Computed values

According to HSE06, Ag3PSe4(100) (space group Pmn21, no. 31) (7.8 Å film) has a calculated smallest direct gap of 2.507 eV.

At the optB86b-vdW level, the (100) surface of In2GaAs2Sb (space group I-4m2) (10.7 Å film) shows a calculated smallest direct gap of 0.294 eV.

At the r2SCAN+D4 level, the (110) surface of BaSiF6 (space group Fm-3m) (9.0 Å film) shows a calculated smallest direct gap of 5.759 eV.

According to vdW-DF3-opt2, the (100) surface of Ga4AlN3P2 (space group C2) (7.7 Å film) (remark: doubtful: the cells may differ in a second way, such as a distortion that only some of them made, so their differences needn't come from the stated change) has a calculated smallest direct gap of 0.876 eV.